Simulation summary

Calculations on C on Al's site next to a vacancy of O in alpha-Al2O3 (space group R-3c) (charge 0, spin 1/2, about C1 symmetry, nucleus: Al with 5 O at 1.85 to 2.00 Å and 1 C at 2.23 Å, 2.23 Å from the atom with the most spin) with hybrid DFT (HSE06) (remark: this charge is never the stable one; the sign means little, as η is near 1) yield a ²⁷Al quadrupolar coupling constant of -4.08 MHz and a η<sub>EFG</sub> of 0.92.
Calculations on an aluminum antisite on the nitrogen site (Al<sub>N</sub>) in wurtzite AlN (charge -1, spin 1/2, about Cs symmetry, nucleus: Al with 3 N at 1.91 to 1.92 Å and 1 Al at 2.27 Å, 2.27 Å from the atom with the most spin) with r2SCAN on HSE06 geometries yield a ²⁷Al quadrupolar coupling constant of -2.82 MHz and a N↑ − N↓ in the atom's Voronoi cell of -0.003 electrons.